Computed values

## trigonal Ag3Au7Bi3Sn2 (No. 156), at 1.5 gigapascals
PBE results
calculated bandgap energy: 0.00 eV

## orthorhombic ordered W0.25Mo0.75Te2 (No. 25)
LDA results
calculated bandgap energy: 0.71 eV

## monoclinic AlAs3Ga2 (No. 8), at the lattice parameters of Ga2AlP3
HSE06@PBE results
calculated bandgap energy: 1.83 eV

## trigonal La2Lu2O9Y2 (No. 156), +2.4% strain along the [0001] axis, no transverse cell relaxation
HSEsol results
calculated bandgap energy: 5.05 eV

## hexagonal FeGeLa (No. 189)
r2SCAN results
calculated bandgap energy: 0.00 eV

## SnPbSeTe (Pmn21)
LDA results
remark: doubtful: the k-points may have missed a band edge, or a crossing of bands
calculated bandgap energy: 0.53 eV

## Cd3HgSe4 (P-43m)
PBE results
calculated bandgap energy: 0.20 eV

## HfS2Se2Sn, 2D sheet, at the lattice parameters of TiSnS2Se2
PBEsol results
calculated bandgap energy: 0.00 eV